We ran GGA-PBEsol on PtCoSi₂ (space group P2₁) (+1.5% biaxial strain in the (010) plane) and found that its calculated bandgap is 0.00 eV.